{"formula": "CaMg5As4", "sg": "P-3m1", "xc": "HSE12", "cell volume per atom [A^3/atom]": 22.2}
{"formula": "cesium beryllium chloride CsBeCl₃", "sg": "Cmc2₁", "xc": "r2SCAN", "static dielectric constant ε_0": 5.2}